Calculated properties

## MgP4 in P21/c, P vacancy
the study of a defect in DD-RSH-CAM (on r²SCAN's structures) results
DD-RSH-CAM donor ionization energy: 0.55 eV
defect acceptor ionization energy EA − EV from DD-RSH-CAM: 0.85 eV
DD-RSH-CAM depth of the defect's deepest level from the nearer band edge: 0.55 eV